Crystal  Symmetry  Method  Result
CoNiO6Te2  C2  r2SCAN+U  first-order pressure coefficient of the electronic gap -4.5 meV/GPa; theoretical change in band gap per unit volumetric strain 0.18 eV; volume scaling exponent of the magnetic moment 0.07; bulk modulus 39.0 GPa
O2SeTb2  P-3m1  r2SCAN  hole effective mass in the ab plane 0.56 m_e; hole effective mass along the c axis 4.0 m_e
In2O16Rb2Te6  P-1  r2SCAN  effective mass of electrons at an angle of 2° to the crystallographic a axis 1.5 m_e; electron effective mass along a direction 23° from [01−1] 4.3 m_e; electron effective mass along a direction 12° from [011] 11 m_e
B2CDyRh2  I4/mmm  r2SCAN  n(Dy 5d) per atom summed over filled states 1.7; mean energy of the filled dysprosium 5d states measured from the Fermi level -3.25 eV; n(Rh 4d) per atom summed over filled states 8.2; mean energy of the filled rhodium 4d states measured from the Fermi level -2.71 eV; n(B 2p) per atom summed over filled states 2.4; mean energy of the filled boron 2p states measured from the Fermi level -4.59 eV